Computed values

r²SCAN + Landauer transport gives Co at the symmetric tilt GB in hcp Ru with boundary plane (10-12) and tilt axis [1-210] (substitutional at Ru site, 2.92 solute atoms/nm²) (remark: this method missed its lab check on pure metals' clean boundaries; what a magnetic solute adds depends strongly on the functional; the functionals differ on the solute's moment; may not be converged) a RA_↑ of 1.02 fΩ m² and a specific resistance of the spin-down channel of 1.02 fΩ m². harmonic transition-state theory on rev-vdW-DF2 predicts that CH3NH2(a) → CH2NH2(a) + H(a) on the Al-terminated (110) face of Al3Ta (remark: this method missed its lab check on barriers) has a log10 of the forward rate coefficient in s⁻¹ at 200 °C of -3.1, a log10 of the forward rate coefficient in s⁻¹ at 300 °C of -0.4, a log10 of the forward rate coefficient in s⁻¹ at 400 °C of 1.5 and a base-10 logarithm of the reactive sticking coefficient at 300 °C of -8.0. transition-state theory on optB88-vdW//r²SCAN+rVV10 gives bis(cyclopentadienyl)ruthenium adsorbed on bare Mo(110) (1.12 nm² cell) (remark: not checked against measurements; crowded by its periodic images; the adsorbed molecule has a nearly broken bond) an Arrhenius desorption activation energy of the intact molecule at 250 °C of 3.61 eV, a common logarithm of k_des in s⁻¹ for the molecularly adsorbed species leaving intact at 150 °C of -25.8, a common logarithm of k_des in s⁻¹ for the molecularly adsorbed species leaving intact at 250 °C of -17.6, a common logarithm of k_des in s⁻¹ for the molecularly adsorbed species leaving intact at 350 °C of -12.0 and a common logarithm of k_des in s⁻¹ for the molecularly adsorbed species leaving intact at 450 °C of -8.0. B2GP-PLYP-D3(BJ)//ωB97X-D3(BJ) predicts that the gas-phase dissociation SiH(OMe)2 → Si(OMe)2 + H (remark: not checked against measurements) has a bond dissociation energy D_0 of 1.70 eV.